Simulation summary

Formula & System & Functional & Remark & (+2/+1) charge transition level above the VBM of 4H-SiC [eV] \\
\hline
O vacancy with added NH near the interface of SiO2 on the polar faces of 4H-SiC & 0.7 Å into the amorphous SiO2 from interface 2, the C face, (000-1), of 4H-SiC against SiO2 & TASK & one site in one model; one charge is only metastable; the passivant doesn't stay bonded at the defect; the same calculation in HSE06 missed its lab check & -1.90 \\